{"compound": "α-cristobalite SiO2(101) with 4.9 single silanols per nm²", "system": "band of the antisymmetric C-H stretch of CH3 bonded to N (the higher in wavenumber of 2 such; 6 modes per cell) at the reacting site after the step Ge-O-H* + Hf(NMe2)4 → Ge-O-Hf(NMe2)3* + HNMe2 (earlier: GeCl4 binds at O-H and loses Cl as HCl, then H2O replaces the grafted group's Cl with OH, releasing HCl (three times)), 1.6 nm² cell", "method": "DFT-PBEsol", "remark": "not checked against measurements; the product may have lower forms; rough, from few k-points", "sum of the two in-plane components of the infrared intensity per cell [km/mol]": 84}